compound & method & remark & result & expt. \\
\hline
AgAlTe₂(110) on top of CdZnTe₂(112) [zincblende (110)], coincidence cell 2 & r2SCAN+rVV10 & not checked against measurements & valence band offset (AgAlTe₂ relative to CdZnTe₂) 0.00 eV; conduction band offset (AgAlTe₂ relative to CdZnTe₂) 0.46 eV & - \\
AlN(0001)A on top of Zr₂N₂S(0001) & r2SCAN+rVV10 with HSE06 band edges & - & valence band offset (AlN relative to Zr₂N₂S) -1.97 eV; conduction band offset (AlN relative to Zr₂N₂S) 2.24 eV & - \\
CdSnAs₂(100) on top of CuInTe₂(001), coincidence cell 2 & HSE06 & not checked against measurements & valence band offset (CdSnAs₂ relative to CuInTe₂) -0.51 eV; conduction band offset (CdSnAs₂ relative to CuInTe₂) -1.15 eV & - \\
Pa-3 RuS2(100) on P-3m1 La2O2S(01-11) & r2SCAN+rVV10 with HSE06 band edges & - & valence band offset (RuS₂ relative to La₂O₂S) 0.51 eV; conduction band offset (RuS₂ relative to La₂O₂S) -1.82 eV & - \\
In₂O₃(100) on top of LuNbO₄(010) & r2SCAN+rVV10 with HSE06 band edges & - & valence band offset (In₂O₃ relative to LuNbO₄) 0.32 eV; conduction band offset (In₂O₃ relative to LuNbO₄) -2.28 eV & - \\
CdSnAs₂(100) on top of InAs(100), coincidence cell 3 & HSE06 & not checked against measurements & valence band offset (CdSnAs₂ relative to InAs) 0.09 eV; conduction band offset (CdSnAs₂ relative to InAs) -0.01 eV & - \\
PrN(100) on top of GaGeTe(0001) & r2SCAN+rVV10 with HSE06 band edges & 4f levels left out & valence band offset (PrN relative to GaGeTe) 0.59 eV; conduction band offset (PrN relative to GaGeTe) 0.21 eV & - \\
Ba₂CaWO₆(112) on top of SrBi₂O₄(100) & r2SCAN+rVV10 with HSE06 band edges & - & valence band offset (Ba₂CaWO₆ relative to SrBi₂O₄) -0.57 eV; conduction band offset (Ba₂CaWO₆ relative to SrBi₂O₄) 0.14 eV & - \\
GaAs(110) on top of Si(110), coincidence cell 3 & r2SCAN+rVV10 & this method missed its lab check & valence band offset (GaAs relative to Si) -0.01 eV; conduction band offset (GaAs relative to Si) 0.16 eV & the interface of Si with GaAs: valence band offset = 0.05 eV (in size, photoemission), conduction band offset = 0.19 eV (GaAs's edge is the higher, (110) face, amorphous Si on GaAs(110), photoemission) \\
YFeO₃(001) on top of MgF₂(100) & r2SCAN+rVV10 with HSE06 band edges & - & valence band offset (YFeO₃ relative to MgF₂) 3.31 eV; conduction band offset (YFeO₃ relative to MgF₂) -2.69 eV & - \\
NaHF₂(01-12) on top of RuSi(100) & r2SCAN+rVV10 with HSE06 band edges & - & valence band offset (NaHF₂ relative to RuSi) -5.89 eV; conduction band offset (NaHF₂ relative to RuSi) 2.83 eV & - \\
Cmcm Ta3N5(110) on Pnna BiTaO4(010) & r2SCAN+rVV10 with HSE06 band edges & - & valence band offset (Ta₃N₅ relative to BiTaO₄) 1.36 eV; conduction band offset (Ta₃N₅ relative to BiTaO₄) -0.62 eV & - \\
InGaO₃(0001) on top of rhombohedral InSe(0001) & r2SCAN+rVV10 with HSE06 band edges & - & valence band offset (InGaO₃ relative to InSe) -1.33 eV; conduction band offset (InGaO₃ relative to InSe) 0.84 eV & - \\
AgGaTe₂(103) on top of AgInSe₂(103), coincidence cell 3 & r2SCAN+rVV10 with HSE06 band edges & not checked against measurements & valence band offset (AgGaTe₂ relative to AgInSe₂) 0.52 eV; conduction band offset (AgGaTe₂ relative to AgInSe₂) 0.70 eV & - \\
P-4m2 AlGaAs2(100) [zincblende (110)] on Cmc21 BaMgF4(010) & r2SCAN+rVV10 with HSE06 band edges & - & valence band offset (AlGaAs₂ relative to BaMgF₄) 6.46 eV; conduction band offset (AlGaAs₂ relative to BaMgF₄) -1.25 eV & - \\
SrCaSn(100) on top of Sr₃P₂O₈(0001) & r2SCAN+rVV10 with HSE06 band edges & - & valence band offset (SrCaSn relative to Sr₃P₂O₈) 4.88 eV; conduction band offset (SrCaSn relative to Sr₃P₂O₈) -2.03 eV & - \\
CuAlSe₂(101) on top of ZnSiAs₂(101), coincidence cell 2 & r2SCAN+rVV10 with HSE06 band edges & this method missed its lab check & valence band offset (CuAlSe₂ relative to ZnSiAs₂) -1.03 eV; conduction band offset (CuAlSe₂ relative to ZnSiAs₂) -0.41 eV & - \\
Fm-3m LiI(100) on F-43m BeTe(100) & r2SCAN+rVV10 with HSE06 band edges & - & valence band offset (LiI relative to BeTe) -2.04 eV; conduction band offset (LiI relative to BeTe) 0.54 eV & - \\
CaO(100) on top of rhombohedral GeTe(11-20) & r2SCAN+rVV10 with HSE06 band edges & - & valence band offset (CaO relative to GeTe) -2.11 eV; conduction band offset (CaO relative to GeTe) 2.49 eV & - \\
ZnSe(110) on top of Sb₂Se₃(100) & r2SCAN+rVV10 with HSE06 band edges & - & valence band offset (ZnSe relative to Sb₂Se₃) 0.13 eV; conduction band offset (ZnSe relative to Sb₂Se₃) 1.13 eV & - \\
CdSnP₂(110) on top of CdSnAs₂(110) & r2SCAN+rVV10 & not checked against measurements & valence band offset (CdSnP₂ relative to CdSnAs₂) -0.29 eV; conduction band offset (CdSnP₂ relative to CdSnAs₂) 0.54 eV & - \\
InGaAs₂(001) [zincblende (100)] on top of InAs(100), coincidence cell 4 & r2SCAN+rVV10 with HSE06 band edges & not checked against measurements & valence band offset (InGaAs₂ relative to InAs) 0.10 eV; conduction band offset (InGaAs₂ relative to InAs) 0.37 eV & - \\
AlP(100) on top of CuCl(100), coincidence cell 2 & r2SCAN+rVV10 with dielectric-dependent hybrid r2SCAN band edges & this method missed its lab check & valence band offset (AlP relative to CuCl) -0.06 eV; conduction band offset (AlP relative to CuCl) -0.56 eV & - \\
I-4 ZnAl2Se4(001) on P42/nmc HfO2(001) & r2SCAN+rVV10 with HSE06 band edges & - & valence band offset (ZnAl₂Se₄ relative to HfO₂) 2.93 eV; conduction band offset (ZnAl₂Se₄ relative to HfO₂) -0.14 eV & - \\
Ge(100) on top of tetragonal PbTiO₃(100) & r2SCAN+rVV10 with HSE06 band edges & - & valence band offset (Ge relative to PbTiO₃) 2.38 eV; conduction band offset (Ge relative to PbTiO₃) 0.19 eV & - \\
Sr₂TiO₄(001) on top of AgScSe₂(10-12) & r2SCAN+rVV10 with HSE06 band edges & - & valence band offset (Sr₂TiO₄ relative to AgScSe₂) -2.98 eV; conduction band offset (Sr₂TiO₄ relative to AgScSe₂) -0.80 eV & - \\
WS₂(0001) on top of Rb₂CaH₄(001) & r2SCAN+rVV10 with HSE06 band edges & - & valence band offset (WS₂ relative to Rb₂CaH₄) 0.05 eV; conduction band offset (WS₂ relative to Rb₂CaH₄) -2.88 eV & - \\
CdSnP₂(100) on top of Ba₂MgWO₆(100) & r2SCAN+rVV10 with HSE06 band edges & - & valence band offset (CdSnP₂ relative to Ba₂MgWO₆) 2.25 eV; conduction band offset (CdSnP₂ relative to Ba₂MgWO₆) -0.84 eV & - \\
cubic GeTe(110) on top of La₂Zr₂O₇(110) & r2SCAN+rVV10 with HSE06 band edges & - & valence band offset (GeTe relative to La₂Zr₂O₇) 3.33 eV; conduction band offset (GeTe relative to La₂Zr₂O₇) -1.94 eV & - \\
Cu₃TaSe₄(110) on top of rhombohedral LaAlO₃(10-14) & r2SCAN+rVV10 with HSE06 band edges & - & valence band offset (Cu₃TaSe₄ relative to LaAlO₃) 2.02 eV; conduction band offset (Cu₃TaSe₄ relative to LaAlO₃) -0.83 eV & - \\
Cs₂S(001) on top of BiInO₃(100) & r2SCAN+rVV10 with HSE06 band edges & - & valence band offset (Cs₂S relative to BiInO₃) 0.93 eV & - \\
cubic CdSe(110) on top of InAs(110) & HSE06 & - & valence band offset (CdSe relative to InAs) -0.84 eV & - \\